Cs2AgNbS4 in Fddd by DD-r2SCANH with spin-orbit coupling → lowest direct band-to-band transition energy minus band gap in DD-r2SCANH 0.09 eV
xifengite (Fe5Si3), (10-11)-oriented surface by DFT (r2SCAN) → specific surface energy 1.98 J/m^2
Cs2Zn3SnP4 in Ibam by DFT (r2SCAN) → compression modulus 34 GPa
CuHg2GaSe4 in I-4 by hybrid DFT (HSE06) → calculated bandgap 0.48 eV
AgCd2GaO4 in I-42m, (110) surface by DFT (r2SCAN) → specific surface energy 0.98 J/m^2
ErNiAl2 in Cmcm by DFT (r2SCAN) (remark: 4f moments left out) → magnetization M 0.00 μB per atom
double perovskite lanthanum magnesium titanate, neutral O-site vacancy (VO) by r2SCANh → ΔM_tot per vacancy 0.00 μ_B
(100) Bi3InTe6 surface in Cm by r2SCAN+rVV10 → specific surface energy 0.16 J/m^2
delafossite CuRhO2 in R-3m, face: (0 0 1) by r2SCAN+U → A({001})/A_total from the Wulff construction 0.0 %
(001) AgCuCdSiS4 surface in I-4 by DFT (r2SCAN) → specific surface energy 0.35 J/m^2
(130) Sc3PN surface in Cmcm by DFT (r2SCAN) → work function φ 3.16 eV
BaIr3Ga2 in P6/mmm by DFT (r2SCAN) → formation energy -0.49 eV per atom